Simulation summary

Crystal	System	Functional	Remark	Binding energy of the complex (neutral pair from neutral constituents, energy cost of separating the pair) [eV]
ferroelectric orthorhombic hafnia	pair made of the Hf vacancy and the O vacancy	HSE	the host may rearrange around v_Hf–v_O(0); v_Hf(0) can rearrange into a lower defect; the host may rearrange around v_Hf(0); v_Hf can rearrange into a lower defect	6.36